{"compound": "clean m-ZrO2(-111)", "system": "surface Zr atom (bonded to 6 O, and to N of the adsorbate; 1.4 Å below the adsorbate-free surface's top heavy atom) beside intact adsorbed NF3, coverage = 0.75/nm2", "method": "HSE06 ΔSCF on r²SCAN+rVV10 geometries", "remark": "its lab check passed, but had no case like this; at best metastable, as a reacted form is lower; less sure for a transition metal in a compound", "Zr 3d5/2 BE shift from the substrate signal [eV]": 0.06}